Computed values

At the DFT (r2SCAN) level, Ni3ZnTa2O9 (space group P3c1, No. 158) shows a net spin moment of 0.00 Bohr magnetons per atom. According to DFT (PBEsol), Na2PtH4 (space group I4/mmm, No. 139) has a stiffness matrix element C33 of 49.20 GPa, a stiffness matrix element C44 of 10.42 GPa, a Poisson's ratio (Hill) of 0.277, an aggregate compressional wave velocity V_P of 3.082 km/s, a polycrystalline shear wave velocity of 1.713 km/s and a Θ_D (elastic) of 243.3 K.